In₃Ga₈ (Immm) was studied in r2SCAN, where its reflectance (450 nm) equals 78 %, its reflectance (550 nm) equals 78 %, its reflectance (633 nm) equals 76 % and its reflectance (650 nm) equals 76 %.